4H-silicon carbide, platinum replacing carbon, 1×10²⁰ cm⁻³ neutral defects on carbon k sites in 4H / r²SCAN + T-matrix and Boltzmann transport (remark: this method missed its lab check) / lattice thermal conductivity at 300 K (perpendicular to c): 117 W/(m K) / lattice thermal conductivity at 300 K (along c): 107 W/(m K)